Simulation summary

| crystal | space group | case | functional | remark | surface energy [J/m2] |
|---|---|---|---|---|---|
| CoNiCu | Imm2 | (100) surface, 6.2 Å film | EAM (force field) | - | 2.0 |
| Ge2NiTi (100) | Pmn21 | 3.9 Å film | DFT-PBE | doubtful: it includes the strain energy of another functional's geometry | 1.0 |